| crystal | symmetry | method | energy of mixing ΔE_mix (reference states: Si5CGe4 and Sn5CGe4, both in space group I-4) [meV atom⁻¹] |
|---|---|---|---|
| Sn4SiCGe4 | P1, no. 1 | GFN1-xTB (tight binding) | -70.68 |